Computed values

Calculations on BaHg2As2 (I41/amd) (temperature: 300) with Boltzmann equation in r²SCAN yield a r2SCAN direction-averaged lattice thermal conductivity κL at room temperature of 1.94 W/m-K, a lattice contribution to the thermal conductivity along the least conducting axis at room temperature, calculated by solving the BTE with the r²SCAN functional of 1.04 W/m-K, a max-to-min anisotropy ratio of the phonon thermal conductivity at room temperature from r²SCAN BTE calculations of 2.28, a mean ratio of phonon line width to phonon frequency at room temperature (DFT-BTE, r2SCAN) of 1.84 % and a fraction of the phonon thermal conductivity carried by interband tunneling at room temperature (r2SCAN BTE) of 5.79 %. With HSE06, we obtain for Cd3Zn17O20 (P-4) a computed VBM–CBM gap of 2.07 eV. With r2SCAN, we obtain for the (001) surface of Ba3Al6Ge2O16 (P1) a γ_surf of 1.20 J/m². Calculations on Cu2MgSnSe4 (I-4, #82) with r2SCAN yield a theoretical density of 5.07 g/cm³, an energy above the convex hull of competing phases of 21 meV per atom and a cohesive energy of the solid of 3.47 eV per atom. As measured, Cu2MgSnSe4 (tetragonal, I-42m) has a density of 5.188 g/cm³ (directly measured density).